Compound  Space group  System  Functional  Result  measured
LiAsF6  C2/m  -  r²SCAN  static k value 5  -
BaMnSO  P2$_1$/m, no. 11  biaxially strained by +1% in the (010) plane  r²SCAN  total magnetic moment per atom 0.0 μ_B/atom  -
CaMgVI$_6$  P312, no. 149  biaxially strained by +2% in the (0001) plane  TM  maximum local spin moment 2.599 μ_B  -
InGa$_5$Sb$_6$  P3m1, no. 156  biaxially strained by -3% in the (10-10) plane  PET-OMat-S (machine-learned potential)  mean atomic volume 30 Å^3/atom  -
La2Rh3Zn  R-3m  -  PET-MAD-S 1.6 (machine-learned potential)  softest optical mode frequency at q = 0 (negative if unstable) 64.68 cm-1  -
V$_3$Pd$_2$  I4/mmm, no. 139  -  PBEsol  DOS within ~0.2 eV of E$_F$ 0.903 states/eV per atom; VRH shear modulus G 62.09 GPa; Young's modulus E in the Hill approximation 168.8 GPa; elastic stiffness coefficient c$_{11}$ 265.6 GPa; elastic stiffness coefficient c$_{12}$ 170.4 GPa; elastic stiffness coefficient c$_{13}$ 171.3 GPa  -
AlBNP  P3m1, no. 156  [1-100] axis strained uniaxially by -1%  PBEsol  mean atomic volume 11 Å^3/atom  -
LiH  R3m, no. 160  biaxially strained by -3% in the (0001) plane  r2SCAN+D4  static k value 12  unstrained LiH (Fm-3m): static permittivity 13.2 (298 K, lithium-6 isotope)